Computed values

compound  space group  case  theory  remark  result
CoIn6Bi2  P-62m  (10-10) surface, 13.8 Å film  LDA  -  workfunction 4.47 eV
Cs2InBr5  P4/mmm  -  WC  -  theoretical energy gap 1.94 eV
Ba2Pd4AuSn3  P-4m2  -  HSE06  -  density of states within about 0.4 eV of the Fermi energy 0.439 states/eV per atom
V2Se  P4/nmm  substitutional bromine on the selenium site, 1 out of 8  rVV10  -  substitution energy E_sub 0.59 eV
BaMg9Al3  C2/m  substitutional zinc on the magnesium site (10-fold site), 1 out of 36  r2SCAN+SOC  -  density of states within about 0.4 eV of the Fermi energy 0.386 states/eV per atom
CaLaNiCu  Amm2  (110) face, 5.7 Å thick film  HSE06  -  density of states within about 0.2 eV of the Fermi energy 0.552 states/eV per atom
BaNiO2  -  (100)-oriented film, ~14 Å thick, outermost O replaced by S  r²SCAN  -  theoretical energy gap 0.00 eV
KCuH2  I-42d  -  LDA  -  K0 48 GPa
GdScO3  P21/m  -  HSE12s  -  net spin moment 1.40 Bohr magnetons per atom
LiGaMn2O6  R3  -  PBEsol  -  largest single-site spin moment (m_max) 2.534 μ_B
NaBa3TaO6  R-3c  substitutional zirconium on the tantalum site, 1 out of 4  r2SCAN-L  -  net spin magnetic moment per cell 1 μ_B; largest single-site spin moment (m_max) 0.071 μ_B
Hf6In5Sb  Cmmm  -  PBEsol  -  Debye temperature derived from elastic moduli 235.6 K
HfTi3Cr2Si4  Amm2  -  r²SCAN  doubtful: the cell and its end members may not have kept one structure  formation energy referenced to the P4/mbm phases of Hf2CrSi2 and Ti2CrSi2 10.84 meV per atom
ordered PtS0.75Te1.25  P3m1  substitutional bromine on the tellurium site (site 2 of 5), 1 out of 20  r2SCAN+rVV10  -  substitution energy E_sub 0.38 eV
FePtPd6Ni8  Cmmm  -  HSE06  -  theoretical energy gap 0.00 eV
BaIr2Sn2  -  (010)-oriented film, with a thickness of about 12 Å, orientation given in the ordered crystal's own axes  HSE06  -  density of states within about 0.2 eV of the Fermi energy 0.373 states/eV per atom